DFT results

DFT-r2SCAN predicts that Cr₆PSn (Pm-3, no. 200) (remark: doubtful) has a transverse speed of sound in a polycrystal of 3.586 km/s and an elastic Debye temperature of 515.0 K.

SCAN gives C₁₀H₂₄N₂NiO₆ (C2, no. 5) (at 1 GPa) a magnetic moment of 0.05 μB/atom.